r2SCAN predicts that the symmetric Σ17 (410) [001] tilt grain boundary in face-centered cubic aluminum (remark: not checked against measurements) has an ideal work of separation referenced to relaxed pristine surfaces of 1.64 J/m² and an energy per unit area to cleave the defect-free crystal along the boundary planes of 2.31 J/m².